Computed values

With rev-vdW-DF2, we obtain for the surface step CH2CHCHCH2* + O* → CH2CHCCH2* + OH* on the (211) face of iridium a transition-state C–H bond length for the bond being broken of 1.68 Å, a TS H···O distance (bond formation) of 1.06 Å, an imaginary frequency of the transition state (magnitude, rigid slab) of 166 cm-1, a net adsorbate charge at the transition state from Bader analysis of -0.62 e and a ΔE_ZPE‡ for the forward reaction of -0.08 eV.

With transition-state theory on optB88-vdW//r2SCAN+rVV10, we obtain for the reaction Ta(NtBu)(NMe2)3 → Ta(NMe2)3* + NtBu* (Ta(NtBu)(NMe2)3 = (tert-butylimido)tris(dimethylamido)tantalum) on clean Ru(0001) (cell footprint 1.01 nm², gas pressure set to 10 Pa) (remark: r2SCAN+rVV10 missed its lab check on sticking probabilities; crowded by its periodic images; the product can fall back, so it assumes a further step that takes 1 s; with estimated vibrations) a log10(net TOF / s⁻¹) at 150 °C, without competing reactions of -0.9, a log10(net TOF / s⁻¹) at 250 °C, without competing reactions of -0.5, a log10(net TOF / s⁻¹) at 350 °C, without competing reactions of -0.3 and a log10(net TOF / s⁻¹) at 450 °C, without competing reactions of -0.1.

Calculations on intermetallic ZrNi4Zn [F-43m] (after r2SCAN structural relaxation) with r2SCAN+SOC + Boltzmann transport with a constant relaxation time (remark: the same calculation in r2SCAN missed its lab check on Hall coefficients for a constant mean free path) yield an ordinary Hall coefficient for ωcτ ≪ 1 at 295 K (RH < 0 for electrons) of 3.67 ×10⁻¹⁰ m³/C.

With PBE0-D3(BJ) on r2SCAN+rVV10 geometries, we obtain for the reaction Ga-O + H2 → Ga-H + H-O of one molecule with one Ga-O bond in amorphous InGaZnO4 (at one 1.86 Å bond picked as typical, with the attacked Ga bonded to 4 O, and the leaving O to 2 Ga, 1 Zn and 1 In at angles of 83°, 98° and 116° to the bond) (remark: the same calculation in r2SCAN+rVV10 missed its lab check on reaction energies; a learned potential made the glass; other bonds change too; the search is unsure in glasses with a metal; reducing the cations instead may be far more favourable; the attacked bond doesn't fully break) a product-state energy with the free molecule plus empty glass as the zero of energy (negative = more stable) of 0.49 eV.

Calculations on the reaction TiCpCl3* → Ti(cyclo[CCHCHCHCH])Cl3* + H* on Si-terminated C54-TiSi2(111) precovered with 7.3 CH3 per nm² (1.36 nm² cell) with harmonic transition-state theory on r2SCAN+rVV10//rev-vdW-DF2 (remark: the same calculation in rev-vdW-DF2 missed its lab check on clean surfaces' barriers; the surface itself rearranges; counts from the reactant's rearranged layer; the top may be too high, as its layer is in a higher form than the reactant's; may include a further rebuilding of the surface; may be too fast, as any rise to the separated fragments isn't counted) yield a log10 of the probability of reaction per impinging gas molecule at 300 °C, provided the layer does not block it of -19.7.

Calculations on a Si atom (bonded to 4 F) of intact adsorbed SiF4 on bare AlN(10-10) surface (θ = 1.08 nm⁻²) with PBEsol ΔSCF on r2SCAN+rVV10 geometries (remark: its lab check passed, but had no case like this; at best metastable, as a reacted form is lower; less sure, as electrons probably drifted into a level that the hole pulls down) yield a binding energy Eb of the silicon 2p3/2 level with respect to the vacuum level of the surface without adsorbates (calibrated to one measured line) of 111.16 eV.

With ωB97M-V//ωB97X-D3(BJ), we obtain for the reaction SnF(NH2)(g) + e⁻ → Sn(NH2)⁺(g) + F(g) + 2e⁻ (remark: not checked against measurements) an Eth (thermochemical, 0 K) of 11.82 eV.

Calculations on the gas-phase dissociative electron attachment e⁻ + SiCl2(NMe2) → SiCl2 + NMe2⁻ with PBE0-D3(BJ)//ωB97X-D3(BJ) (remark: not checked against measurements) yield an Eth (thermochemical, 0 K) of 1.92 eV.

Calculations on an O atom (bonded to 2 In and 1 Zn; 2.96 Å from the defect) at an O vacancy holding two H (charge 0; as two H on metals; the missing O was bonded to 2 In and 2 Zn; nearest metals In at 2.2 Å, In at 2.2 Å, Zn at 2.6 Å, Zn at 3.1 Å and In at 3.7 Å) in amorphous In-Ga-Zn-O (In:Ga:Zn = 2:1:2) with r²SCAN (remark: not checked against measurements; a learned potential made the glass; with the core hole its sign may differ) yield an initial-state contribution to the O 1s binding energy shift from the average over O atoms in the defect-free film of -0.32 eV and an O 1s binding energy shift in the initial-state approximation, relative to the same atom without the defect of -0.15 eV.

With r²SCAN, we obtain for wz-ZnO with a cation-site Ca concentration of 16.7% (cell and ions relaxed to zero stress, one Zn40Ca8O48 SQS cell, single ferroelectric domain) (remark: the same calculation in r2SCAN+rVV10 missed its lab check) a d33 of 24.3 pm/V, a d31 of -10.7 pm/V, a d15 of -12.5 pm/V and a d33,f (clamped film, along c) of 9.94 pm/V.

With LAK ΔSCF on r2SCAN geometries, we obtain for the O atom (of those within 4 Å) whose 1s level changes most at an O vacancy holding one H (charge +1) in amorphous ternary oxide containing gallium and zinc in a mole ratio of 5 to 1 (remark: not checked against measurements; a learned potential made the glass; without the cell's charged background, about 0.2 eV higher per unit of positive charge; some sites include a lasting rearrangement of the glass) an O 1s XPS binding-energy shift from the element's mean in the defect-free film (6-site average) of 0.02 eV, a lowest O 1s core-level shift among 6 sites, relative to the mean O 1s binding energy of the defect-free film of -0.81 eV and an Eb(O 1s, highest of 6 sites) − Eb(O 1s, defect-free film mean) of 1.10 eV.

With B2GP-PLYP-D3(BJ)//ωB97X-D3(BJ), we obtain for the gas-phase dissociative ionization e⁻ + SiMe2I2 → SiMe2I + I⁺ + 2 e⁻ (remark: not checked against measurements) an Eth (thermochemical, 0 K) of 13.55 eV.

Calculations on the gas-phase abstraction Nb((CH3)3CN)(N(CH3)2)3 + H → Nb((CH3)3CN)(CH3NCH2)(N(CH3)2)2 + H2 with ωB97M-V//ωB97X-D3(BJ) (remark: this method missed its lab check on activation energies) yield an enthalpy barrier at 298 K with respect to the free reactants on the doublet potential energy surface of 13.9 kJ/mol.

Calculations on the formation of the TaH2F⁺/F⁻ ion pair in electron collisions with free TaH2F2 molecules with PBE0-D3(BJ)//ωB97X-D3(BJ) (remark: not checked against measurements) yield an Eth (thermochemical, 0 K) of 11.23 eV.

Calculations on the SrVO3(001)/wz-AlN(0001)/SrVO3(001) heterostructure in short circuit with VO2 electrode termination at both interfaces (8 cation planes thick, cubic perovskite SrVO3 strained to fit the film, abrupt single-domain model, planes counted from the interface that the polarization points away from) with r2SCAN+rVV10 (remark: not checked against measurements; an electrode reconstructed) yield an out-of-plane polar offset Δz(cation–anion) at cation plane 7 of 0.56 Å and an out-of-plane polar offset Δz(cation–anion) at cation plane 8 of 0.55 Å.

Calculations on a Zn atom (bonded to 5 O; 2.76 Å from the defect) at interstitial H (charge -1; as a hydroxyl; nearest metals In at 2.5 Å, In at 2.6 Å, Zn at 2.6 Å, Zn at 2.8 Å and In at 2.9 Å) in amorphous In-Ga-Zn-O (In:Ga:Zn = 1:1:2) with HSE06 on r2SCAN geometries (remark: such values missed their lab check; a learned potential made the glass; metals trap two of the electrons, and in HSE06 such forms are almost never as stable as charge +1) yield a nuclear quadrupole coupling constant C_Q of ⁶⁷Zn of 20.6 MHz.

With ωB97M-V//ωB97X-D3(BJ), we obtain for gaseous Ni(N2) (name: (dinitrogen)nickel) an energy of the optimised cation relative to the vertically ionised molecule of -0.27 eV and an energy of the optimised anion (weakly bound fragments) relative to the anion at the neutral geometry of -0.41 eV.

With r²SCAN, we obtain for a Zn atom (neighbours O at 1.89, 1.97, 1.99 and 2.12 Å; nearest metal In at 3.10 Å) in amorphous ternary oxide containing indium and zinc in a mole ratio of 2 to 1 (sample 2, generated by quenching, no defect introduced) (remark: not checked against measurements; a learned potential made the glass) an initial-state contribution to the Zn 1s binding energy shift from the average over Zn atoms in the defect-free film of -0.27 eV.

With PBEsol on HSE06 geometries, we obtain for Mg_Hf-V_O in monoclinic HfO2 (charge +1, spin 1/2, on the O site with 3 Hf at a mean 2.08 Å, about C1 symmetry, nucleus: Hf with 7 O at 2.04 to 2.28 Å, 2.28 Å from the atom with the most spin) (remark: this charge is never the stable one) a Voronoi atomic spin population ρ of -0.008 electrons.

With PBEsol, we obtain for TiO2 (anatase, 8 f.u.) with Ti partially replaced by 2 Ga and 2 Sb (energetically preferred among sampled configurations, mechanically free) (remark: the same calculation in r2SCAN+rVV10 missed its lab check; these methods wrongly put other TiO2 phases below rutile) a relative energy (rutile = 0) of 108.6 meV per formula unit.

Calculations on a Ge_2Si≡Ge• centre near the interface of SiO2 on relaxed Si0.25Ge0.75(001) (0.5 Å into the Si0.25Ge0.75 from interface 2, total charge +1, reaction: Ge-H + H on an anion → bare Ge + H2) with r2SCAN + transition-state theory with a kT/h prefactor (remark: one path at one site in one model; the same calculation in HSE06 missed its lab check) yield a log10 of the forward rate constant (s⁻¹) from the ZPE-corrected barrier at 125 °C of 9.9, a log10 of the forward rate constant (s⁻¹) from the ZPE-corrected barrier at 400 °C of 11.4, a log10 of the reverse-reaction rate per second with zero-point vibrational energy correction, 125 °C of 7.9 and a log10 of the reverse-reaction rate per second with zero-point vibrational energy correction, 400 °C of 10.2.

With PBEsol, we obtain for intermetallic Lu3Pt4 [R-3] (after r2SCAN structural relaxation) a mean Fermi velocity vF of 4.89 ×10⁵ m/s.

With collision-limit rate theory on r2SCAN-D4//ωB97X-D3(BJ), we obtain for the vapor-phase conversion of ZrCl4 and Al(C2H5)3 into Zr(C2H5)Cl3 and Al(C2H5)2Cl by exchange of ligands (remark: not checked against measurements; no saddle was found, and the real rate may be far lower) an upper limit to log₁₀ k at 100 °C (high-pressure limit, k in cm³ molecule⁻¹ s⁻¹) of -9.7, an upper limit to log₁₀ k at 200 °C (high-pressure limit, k in cm³ molecule⁻¹ s⁻¹) of -9.6, an upper limit to log₁₀ k at 300 °C (high-pressure limit, k in cm³ molecule⁻¹ s⁻¹) of -9.6 and an upper limit to log₁₀ k at 400 °C (high-pressure limit, k in cm³ molecule⁻¹ s⁻¹) of -9.5.

With r2SCAN ΔSCF on r2SCAN+rVV10 geometries, we obtain for a C atom (in C5H9N2, which has no bond to the surface; bonded to 3 H and N; C-N 1.45 Å) of reacted 1,3-dimethylimidazol-2-ylidene (turned into C5H9N2 (with H from the slab, with no bond to the surface)) on (OH + H)/Si(100)-(2×1) (one pair per dimer, all OH on one side of the row) (θ = 0.85 nm⁻²) (remark: not checked against measurements; other products may be lower) a core-level C 1s binding-energy shift (relative to C bonded to 3 H and N in gaseous IMe) of 0.46 eV, an initial-state part of the C 1s shift (relative to C bonded to 3 H and N in gaseous IMe) of 1.64 eV and a final-state (screening) part of the C 1s shift (relative to C bonded to 3 H and N in gaseous IMe) of -1.18 eV.